With HSE06 on r2SCAN geometries, we obtain for an O atom (bonded to 1 In and 2 Ga; 3.00 Å from the defect) at interstitial H (charge -1; as a hydroxyl; nearest metals Ga at 2.4 Å, Ga at 2.5 Å, Ga at 2.6 Å, Ga at 3.0 Å and In at 3.1 Å) in amorphous In-Ga-Zn-O (In:Ga:Zn = 1:4:1) (remark: such values missed their lab check; a learned potential made the glass; metals trap two of the electrons, and in HSE06 such forms are almost never as stable as charge +1) a C_Q(¹⁷O) of 5.46 MHz. With HSE06 on r2SCAN geometries, we obtain for an O atom (bonded to 3 In and 1 Ga; 3.78 Å from the defect) at an O vacancy (charge +2; the missing O was bonded to 2 In and 1 Ga; nearest metals Ga at 2.0 Å, In at 2.3 Å, In at 2.5 Å, Ga at 2.7 Å and In at 3.0 Å) in non-crystalline In-Ga oxide of metal composition In:Ga = 2:1 (remark: such values missed their lab check; a learned potential made the glass) a C_Q(¹⁷O) of -2.78 MHz. With LAK on r2SCAN geometries, we obtain for an O atom (bonded to 2 In and 2 Ga; 2.39 Å from the defect) at an O vacancy with one H 3.5 Å away (charge -1; as H on metal; the missing O was bonded to 1 In and 2 Ga; the metals nearest to the vacant site are In at 1.5 Å, Ga at 1.7 Å, In at 2.6 Å, Ga at 2.9 Å and Ga at 3.2 Å) in amorphous In-Ga-Zn-O (In:Ga:Zn = 1:2:1) (remark: such values missed their lab check; a learned potential made the glass; metals trap two of the electrons, and in HSE06 such forms are almost never as stable as charge +1) a C_Q(¹⁷O) of 2.80 MHz. Calculations on an O atom (bonded to 3 In and 1 Zn; 3.44 Å from the defect) at an O vacancy with one H 2.8 Å away (charge -1; as H on metal; the missing O was bonded to 4 In; the metals nearest to the vacant site are In at 1.7 Å, In at 2.0 Å, In at 2.2 Å, In at 2.4 Å and Ga at 3.4 Å) in amorphous In-Ga-Zn oxide (In:Ga:Zn = 3:2:1) with r2SCAN meta-GGA (remark: such values missed their lab check; a learned potential made the glass; it may ionize in a larger cell; metals trap two of the electrons, and in HSE06 such forms are almost never as stable as charge +1) yield a C_Q(¹⁷O) of 2.38 MHz and an electric field gradient asymmetry parameter of 0.34. Calculations on an O atom (bonded to 1 In and 2 Zn; 2.84 Å from the defect) at an O vacancy holding one H (charge +1; as H on metal; the missing O was bonded to 1 In and 3 Zn; nearest metals In at 1.8 Å, Zn at 2.1 Å, Zn at 2.3 Å, Zn at 3.1 Å and Zn at 3.3 Å) in non-crystalline In-Zn oxide of metal composition In:Zn = 1:1 with HSE06 on r2SCAN geometries (remark: such values missed their lab check; a learned potential made the glass; includes a lasting rearrangement of the glass) yield a C_Q(¹⁷O) of 3.64 MHz. Calculations on an O atom (bonded to 2 In and 1 Zn; 3.45 Å from the defect) at an O vacancy holding one H (charge -1; as H on metal; the missing O was bonded to 1 In, 1 Ga and 1 Zn; nearest metals Ga at 1.5 Å, In at 1.9 Å, Zn at 2.4 Å, Ga at 3.4 Å and Ga at 3.6 Å) in amorphous In-Ga-Zn-O (In:Ga:Zn = 2:1:1) with HSE06 on r2SCAN geometries (remark: such values missed their lab check; a learned potential made the glass; it may ionize in a larger cell; metals trap two of the electrons, and in HSE06 such forms are almost never as stable as charge +1) yield a C_Q(¹⁷O) of 4.71 MHz. Calculations on an O atom (bonded to 3 In and 1 Ga; 3.12 Å from the defect) at an O vacancy with one H 2.5 Å away (charge -1; as H on metal; the missing O was bonded to 3 In and 1 Zn; the metals nearest to the vacant site are In at 1.6 Å, In at 1.8 Å, Zn at 2.7 Å, In at 2.7 Å and In at 3.3 Å) in amorphous In-Ga-Zn-O (In:Ga:Zn = 5:1:3) with r2SCAN meta-GGA (remark: such values missed their lab check; a learned potential made the glass; metals trap two of the electrons, and in HSE06 such forms are almost never as stable as charge +1) yield a C_Q(¹⁷O) of -1.77 MHz and an electric field gradient asymmetry parameter of 0.45. Calculations on an O atom (bonded to 1 In and 2 Ga; 3.41 Å from the defect) at an O vacancy (charge 0; the missing O was bonded to 3 Ga; nearest metals Ga at 1.4 Å, Ga at 1.9 Å, Ga at 2.3 Å, In at 3.4 Å and Ga at 3.7 Å) in non-crystalline In-Ga oxide of metal composition In:Ga = 1:1 with r2SCAN meta-GGA (remark: such values missed their lab check; a learned potential made the glass) yield a C_Q(¹⁷O) of 5.92 MHz and an electric field gradient asymmetry parameter of 0.17. Calculations on an O atom (neighbours Zn at 1.96 Å (which has 4 O), In at 2.15 Å (5 O), In at 2.27 Å (6 O), In at 2.33 Å (6 O); 2.14 Å from the defect) at an O vacancy (charge +2; the missing O was bonded to 2 In and 2 Zn; nearest metals Zn at 2.2 Å, In at 2.3 Å, In at 2.5 Å, Zn at 2.5 Å and In at 3.4 Å) in amorphous In-Ga-Zn oxide (In:Ga:Zn = 10:1:1) with r2SCAN meta-GGA (remark: such values missed their lab check; a learned potential made the glass; the sign means little, as η is near 1) yield a C_Q(¹⁷O) of -2.36 MHz and an electric field gradient asymmetry parameter of 0.92. With r2SCAN meta-GGA, we obtain for an O atom (bonded to 2 In and 3 Zn at 2.03 to 2.42 Å) in non-crystalline In-Zn oxide of metal composition In:Zn = 1:5 (melt-quench model no. 5, without defects) (remark: such values missed their lab check; a learned potential made the glass) a C_Q(¹⁷O) of -1.70 MHz and an electric field gradient asymmetry parameter of 0.72. Calculations on an O atom (bonded to 1 In and 2 Ga at 1.84 to 2.13 Å) in non-crystalline In-Ga oxide of metal composition In:Ga = 1:5 (melt-quench model no. 5, without defects) with HSE06 on r2SCAN geometries (remark: such values missed their lab check; a learned potential made the glass) yield a C_Q(¹⁷O) of 5.82 MHz. With LAK on r2SCAN geometries, we obtain for an O atom (bonded to 2 In and 2 Zn; 2.92 Å from the defect) at an O vacancy (charge +2; the missing O was bonded to 2 In, 1 Ga and 1 Zn; nearest metals Zn at 2.0 Å, Ga at 2.5 Å, In at 2.6 Å, In at 2.7 Å and Ga at 2.8 Å) in amorphous In-Ga-Zn-O (In:Ga:Zn = 2:1:2) (remark: such values missed their lab check; a learned potential made the glass) a C_Q(¹⁷O) of -2.06 MHz. With r2SCAN meta-GGA, we obtain for an O atom (bonded to 3 Ga; 3.00 Å from the defect) at an O vacancy holding one H (charge +1; as H on metal; the missing O was bonded to 3 Ga; nearest metals Ga at 1.7 Å, Ga at 1.8 Å, Ga at 2.6 Å, Ga at 3.3 Å and Ga at 3.4 Å) in non-crystalline Ga-Zn oxide of metal composition Ga:Zn = 5:1 (remark: such values missed their lab check; a learned potential made the glass; includes a lasting rearrangement of the glass) a C_Q(¹⁷O) of -2.49 MHz and an electric field gradient asymmetry parameter of 0.82. Calculations on an O atom (bonded to 4 Zn; 2.88 Å from the defect) at an O vacancy holding one H (charge -1; as H on metal; the missing O was bonded to 2 Ga and 2 Zn; nearest metals Ga at 1.1 Å, Ga at 1.7 Å, Zn at 2.3 Å, Zn at 2.4 Å and Zn at 3.5 Å) in non-crystalline Ga-Zn oxide of metal composition Ga:Zn = 1:1 with HSE06 on r2SCAN geometries (remark: such values missed their lab check; a learned potential made the glass; metals trap two of the electrons; the sign means little, as η is near 1) yield a C_Q(¹⁷O) of 2.85 MHz. Calculations on an O atom (bonded to 4 In; 2.84 Å from the defect) at an O vacancy with one H 2.5 Å away (charge -1; as H on metal; the missing O was bonded to 1 In and 2 Zn; the metals nearest to the vacant site are Zn at 1.2 Å, In at 1.9 Å, Zn at 2.8 Å, Ga at 3.1 Å and Ga at 3.4 Å) in InGaZnO$_4$ (amorphous, low density, 5.24 g/cm³) with HSE06 on r2SCAN geometries (remark: such values missed their lab check; a learned potential made the glass; metals trap two of the electrons, and in HSE06 such forms are almost never as stable as charge +1) yield a C_Q(¹⁷O) of 2.41 MHz. With r2SCAN meta-GGA, we obtain for an O atom (bonded to 3 In at 2.05 to 2.10 Å) in amorphous In-Ga-Zn-O (In:Ga:Zn = 2:1:3) (melt-quench model no. 7, without defects) (remark: such values missed their lab check; a learned potential made the glass) a C_Q(¹⁷O) of 5.54 MHz and an electric field gradient asymmetry parameter of 0.23.